Calculated properties

Crystal & System & Method & Remark & Log10 of the net rate per site in s⁻¹, ignoring competing reactions (150 °C) & Log10 of the net rate per site in s⁻¹, ignoring competing reactions (250 °C) & Log10 of the net rate per site in s⁻¹, ignoring competing reactions (350 °C) & Log10 of the net rate per site in s⁻¹, ignoring competing reactions (450 °C) \\
\hline
bare (100) face of copper & reaction Ru(EtCp)2 → C14H17Ru* + H* (by C-H scission; Ru(EtCp)2 = bis(ethylcyclopentadienyl)ruthenium), 1.01 nm² periodic slab, gas held at 10 Pa & transition-state theory on optB88-vdW//r2SCAN+rVV10 & r2SCAN+rVV10 missed its lab check on sticking probabilities; assumes that the H is carried off; crowded by its periodic images & -0.6 & -0.6 & -0.6 & -0.6 \\